Simulation summary

We ran the study of doping limits (r2SCAN+rVV10, against HSE06's band edges) on YICl2 in Cmcm and found that its p-type doping limit above the valence-band top is 0.64 eV and its n-type doping limit below the conduction-band bottom is -0.82 eV.